{"compound": "CsLiAgCl3", "space_group": "Cmcm", "method": "r2SCAN+rVV10 shifted to the HSE06 gap", "refractive index at long wavelengths": 1.74, "electronic permittivity": 3.02, "refractive index at 589 nm": 1.76, "birefringence at long wavelengths": 0.022, "birefringence at 589 nm": 0.025, "Abbe number": 41}
{"compound": "Sr3CrN4", "space_group": "Pmn2_1, #31", "method": "r2SCAN shifted to the HSE06 gap", "refractive index at long wavelengths": 2.36, "electronic permittivity": 5.59, "refractive index at 589 nm": 2.58, "birefringence at long wavelengths": 0.091, "birefringence at 589 nm": 0.128, "onset of direct absorption at 1 per μm [eV]": 2.68}
{"compound": "C12H11CuIN3O", "space_group": "P-1", "method": "r2SCAN+rVV10 shifted to the HSE06 gap", "refractive index at long wavelengths": 1.87, "electronic permittivity": 3.51, "refractive index at 589 nm": 1.95, "birefringence at long wavelengths": 0.152, "birefringence at 589 nm": 0.171, "Abbe number": 11}
{"compound": "PbFeO4", "space_group": "P2/c", "method": "r2SCAN+U shifted to the HSE06 gap", "refractive index at long wavelengths": 2.95, "electronic permittivity": 8.70, "refractive index at 589 nm": 3.45, "birefringence at long wavelengths": 0.416, "birefringence at 589 nm": 1.530, "onset of direct absorption at 1 per μm [eV]": 1.50}
{"compound": "Y4N2Te3", "space_group": "C2/m", "method": "r2SCAN+rVV10 shifted to the HSE06 gap", "refractive index at long wavelengths": 2.84, "electronic permittivity": 8.08, "refractive index at 589 nm": 2.90, "birefringence at long wavelengths": 0.288, "birefringence at 589 nm": 0.794, "onset of direct absorption at 1 per μm [eV]": 1.14}
{"compound": "BaMnBr4", "space_group": "I4_1/amd, #141", "method": "r2SCAN+U+rVV10 shifted to the HSE06 gap", "refractive index at long wavelengths": 1.74, "electronic permittivity": 3.01, "refractive index at 589 nm": 1.77, "birefringence at long wavelengths": 0.041, "birefringence at 589 nm": 0.045, "Abbe number": 31}
{"compound": "Fr2NaTbI6", "space_group": "Fm-3m, #225", "method": "r2SCAN+rVV10 shifted to the HSE06 gap", "remark": "4f levels left out", "refractive index at long wavelengths": 1.92, "electronic permittivity": 3.67, "refractive index at 589 nm": 1.98, "Abbe number": 20, "onset of direct absorption at 1 per μm [eV]": 4.36, "calculated onset above band gap [eV]": 0.18}
{"compound": "potassium thioarsenate", "space_group": "Pnma, #62", "method": "r2SCAN+rVV10 shifted to the HSE06 gap", "refractive index at long wavelengths": 1.98, "electronic permittivity": 3.93, "refractive index at 589 nm": 2.06, "birefringence at long wavelengths": 0.034, "birefringence at 589 nm": 0.047, "Abbe number": 17}
{"compound": "RbTl2BiBr6", "space_group": "R3, #146", "method": "r2SCAN shifted to the HSE06 gap+SOC", "refractive index at long wavelengths": 2.07, "electronic permittivity": 4.27, "refractive index at 589 nm": 2.20, "birefringence at long wavelengths": 0.035, "birefringence at 589 nm": 0.040, "Abbe number": 8.8}
{"compound": "Rb2LiTiBr6", "space_group": "C2/m, #12", "method": "r2SCAN+U+rVV10 shifted to the HSE06 gap", "refractive index at long wavelengths": 1.84, "electronic permittivity": 3.40, "refractive index at 589 nm": 1.90, "birefringence at long wavelengths": 0.032, "birefringence at 589 nm": 0.046, "onset of direct absorption at 1 per μm [eV]": 2.67}
{"compound": "C12H8CoN8", "space_group": "P-1", "method": "r2SCAN+rVV10 shifted to the HSE06 gap", "refractive index at long wavelengths": 1.96, "electronic permittivity": 3.84, "refractive index at 589 nm": 2.05, "birefringence at long wavelengths": 0.518, "birefringence at 589 nm": 0.583, "Abbe number": 12}
{"compound": "TlTiWO5F", "space_group": "Ima2, #46", "method": "r2SCAN shifted to the HSE06 gap", "refractive index at long wavelengths": 2.16, "electronic permittivity": 4.66, "refractive index at 589 nm": 2.25, "birefringence at long wavelengths": 0.200, "birefringence at 589 nm": 0.232, "Abbe number": 18}